{"formula": "molybdenum hemicarbide", "sg": "P-31m", "xc": "LDA", "remark": "doubtful: it includes the strain energy of another functional's geometry", "formation energy [eV/atom]": -0.18, "experimental value": "Mo2C (phase not stated): formation enthalpy = -0.158 eV/atom (298 K)"}
{"formula": "CsNdS2", "sg": "P63/mmc", "xc": "PBEsol+U", "volume [Å³/atom]": 29.9}
{"formula": "Zr3O", "sg": "P6322", "xc": "PBEsol", "density of states within about 0.2 eV of the Fermi level [states/eV per atom]": 0.706}
{"formula": "Cu3Au-type VPt3", "case": "[111] axis strained uniaxially by +2%", "xc": "LAK", "density of states within about 0.2 eV of the Fermi level [states/eV per atom]": 0.821, "spin polarisation near the Fermi level [%]": 41.92, "largest spin moment on one atom [μB]": 1.751, "energy relative to the unstrained cell [meV/atom]": 5.293, "uniaxial stress, positive in tension [GPa]": 5.687, "experimental value": "unstrained VPt3 (phase not stated): ordered moment = 1 μB (for V, 1.7 K, atomically ordered)"}